## triclinic TaNb5O15 (P1)
MACE-MPA-0 (machine-learned potential) results
formation energy: -2.71 eV atom⁻¹

## CuZn (R-3m), (11-20) surface, 7.9 Å film
DFT-PBEsol results
mean nearest-neighbour (NN) spacing: 2.488 Å
distance between the top and bottom atomic planes of the slab: 6.531 Å
separation of the closest pair of atoms: 2.425 Å